Calculated properties

At the PBEsol with a finer k-mesh on r2SCAN+rVV10 geometries level, an MFM capacitor at V = 0 (film: Pca21 ZrO₂ (001), both electrodes: Mo (110)) (8-cation-layer film, bcc-Mo strained to the film lattice, abrupt monodomain model, polarization referenced to the cubic fluorite phase) (remark: the same calculation in HSE06 missed its lab check) shows an electron barrier height for polarization directed toward the interface of 1.18 eV.
According to spin-polarized r2SCAN+rVV10 on geometries relaxed without spin, a RuAl(110)/FE-Hf₀.₅Zr₀.₅O₂(001) (Pca2_1)/RuAl(110) junction at zero bias (short circuit) (8 cation planes, ordered alloy, strained CsCl-type RuAl (film lattice), abrupt monodomain, P vs cubic fluorite, +1/2 O per outermost cation at the top interface, P toward the top interface) (remark: the same calculation in HSE06 missed its lab check) has an n-type Schottky barrier with polarisation pointing away from the interface of 1.60 eV, an electron barrier height for polarization directed toward the interface of 1.64 eV, a hole Schottky barrier height with polarization pointing away from the interface of 3.01 eV and a hole Schottky barrier height with polarization pointing toward the interface of 2.97 eV.
At the r2SCAN+rVV10 level, a shorted capacitor of wurtzite Al0.67Sc0.33N (0001) between Mo(110) electrodes (8 cation planes thick, ordered alloy with zigzag chains of the rarer cation, bcc Mo strained to fit the film, abrupt single-domain model, with Pt in place of the metal of the electrode's first plane at its top interface, polarized away from the top interface) (remark: the same calculation in HSE06 missed its lab check; an electrode reconstructed) shows an n-type Schottky barrier with polarisation pointing away from the interface of 1.89 eV, an electron barrier height for polarization directed toward the interface of 1.34 eV, a hole Schottky barrier height with polarization pointing away from the interface of 1.27 eV and a hole Schottky barrier height with polarization pointing toward the interface of 1.82 eV.
According to r2SCAN+rVV10, the IrO₂/o-Hf₀.₅Zr₀.₅O₂/IrO₂ stack in short circuit ((001)-oriented Pca2_1 film, O-terminated (100) electrodes) (8 cation planes thick, ordered alloy, rutile IrO2 strained to fit the film, abrupt single-domain model, polarization counted from cubic fluorite, with 1/2 O removed for each outermost cation at its top interface, polarized toward the top interface) (remark: the same calculation in HSE06 missed its lab check; an electrode reconstructed; the film became distorted at an interface) has an n-type Schottky barrier with polarisation pointing away from the interface of 3.65 eV, an electron barrier height for polarization directed toward the interface of 1.78 eV, a hole Schottky barrier height with polarization pointing away from the interface of 0.95 eV and a hole Schottky barrier height with polarization pointing toward the interface of 2.82 eV.
At the LDA on r2SCAN+rVV10 geometries level, a short-circuited Rh(111)/Hf₀.₅Zr₀.₅O₂(111)/Rh(111) capacitor with the film in the ferroelectric Pca2_1 phase (6 cation planes thick, ordered alloy, fcc Rh strained to fit the film, abrupt single-domain model, polarization counted from cubic fluorite, with 1 O added for each outermost cation at its top interface, polarized away from the top interface) (remark: the same calculation in HSE06 missed its lab check) shows an n-type Schottky barrier with polarisation pointing away from the interface of 2.37 eV, an electron barrier height for polarization directed toward the interface of 1.84 eV, a hole Schottky barrier height with polarization pointing away from the interface of 1.53 eV and a hole Schottky barrier height with polarization pointing toward the interface of 2.06 eV.
According to LDA on r2SCAN+rVV10 geometries, a short-circuited Ir(111)/Hf₀.₅Zr₀.₅O₂(111)/Ir(111) capacitor with the film in the ferroelectric Pca2_1 phase (6 cation planes thick, ordered alloy, fcc Ir strained to fit the film, abrupt single-domain model, polarization counted from cubic fluorite, with 1/2 O added for each outermost cation at its top interface, polarized toward the top interface) (remark: the same calculation in HSE06 missed its lab check) has an n-type Schottky barrier with polarisation pointing away from the interface of 1.84 eV, an electron barrier height for polarization directed toward the interface of 2.22 eV, a hole Schottky barrier height with polarization pointing away from the interface of 2.15 eV and a hole Schottky barrier height with polarization pointing toward the interface of 1.77 eV.
At the HSE06 band edges on the r2SCAN+rVV10 line-up level, a shorted capacitor of polar (Pca21) ZrO2 (001) on Ti-ended TiN(111) and under Mo(110) (8 cation planes thick, rock-salt TiN and bcc Mo strained to fit the film, abrupt single-domain model, polarization counted from cubic fluorite, polarized away from the top interface) (remark: this method missed its lab check; a band edge is near the Fermi level in r2SCAN+rVV10, so carriers may spill into the film; electrons in the film probably pin an interface's barrier) shows an n-type Schottky barrier with polarisation pointing away from the interface of 1.75 eV, an electron barrier height for polarization directed toward the interface of 0.64 eV, a hole Schottky barrier height with polarization pointing away from the interface of 3.82 eV and a hole Schottky barrier height with polarization pointing toward the interface of 4.93 eV.
At the TASK on r2SCAN+rVV10 geometries level, (0001)-oriented wurtzite Al₀.₆₇Sc₀.₃₃N between shorted (001)-oriented gold electrodes (thickness 8 cation planes, cation-ordered alloy (zigzag chains of the less abundant cation), fcc-Au strained in plane to the ferroelectric, atomically sharp interfaces, monodomain) (remark: the same calculation in HSE06 missed its lab check) shows an n-type Schottky barrier with polarisation pointing away from the interface of 2.53 eV, an electron barrier height for polarization directed toward the interface of 1.85 eV, a hole Schottky barrier height with polarization pointing away from the interface of 1.21 eV and a hole Schottky barrier height with polarization pointing toward the interface of 1.88 eV.